| Compound | Space group | Case | Functional | Result |
|---|---|---|---|---|
| AlGa3NAs3 | Cm, #8 | - | DFT-PBEsol | density 5.106 g/cm³; mean distance to the nearest neighbour 2.189 Å; lattice constant a 12.56 Å; lattice constant b 3.815 Å; lattice constant c 6.561 Å; β of the conventional cell 100.6 ° |
| Ca2HgZnSe4 | R3m | - | DFT-r2SCAN | density 4.529 g/cm³; mean distance to the nearest neighbour 2.647 Å; lattice constant a 4.360 Å; lattice constant c 44.23 Å; mean distance from the Se site to its first shell of neighbours 2.694 Å |
| In3Ta5 | Cmmm, #65 | - | DFT-r2SCAN | density 13.68 g/cm³; mean distance to the nearest neighbour 2.910 Å; lattice constant a 8.973 Å; lattice constant b 8.994 Å; lattice constant c 3.758 Å; mean distance from the Ta site to its 12 nearest neighbours 3.006 Å |
| zincblende Sn0.5Ge0.5 | - | (110) in-plane biaxial strain of -1.5% | DFT-r2SCAN | density 5.646 g/cm³; mean distance to the nearest neighbour 2.626 Å; shortest distance from Ge to its first shell of neighbours 2.626 Å; longest distance from Ge to its first shell of neighbours 2.643 Å; strain normal to the (110) plane 0.845 % |
| Zn2Pb2CdSe5 | R3m, #160 | - | DFT-r2SCAN | density 5.890 g/cm³; mean distance to the nearest neighbour 2.615 Å; lattice constant a 4.163 Å; lattice constant c 59.31 Å; mean distance from the Pb site to its 4 nearest neighbours 2.961 Å |
| Cu2SnSeTe2 | Cmc21 | - | DFT-r2SCAN | density 5.969 g/cm³; mean distance to the nearest neighbour 2.511 Å; lattice constant a 12.72 Å; lattice constant b 7.266 Å; lattice constant c 6.981 Å; mean distance from the Sn site to its 4 nearest neighbours 2.727 Å |
| NbV4C4 | I4/m, #87 | - | DFT-r2SCAN | density 6.154 g/cm³; mean distance to the nearest neighbour 1.983 Å; lattice constant a 6.728 Å; lattice constant c 4.109 Å; mean distance from the Nb site to its 4 nearest neighbours 2.168 Å |
| NiCuIn4 | P4/mmm | - | DFT-r2SCAN | density 8.017 g/cm³; mean distance to the nearest neighbour 2.682 Å; lattice constant a 4.406 Å; lattice constant c 6.203 Å; mean distance from the Cu site to its 8 nearest neighbours 2.712 Å |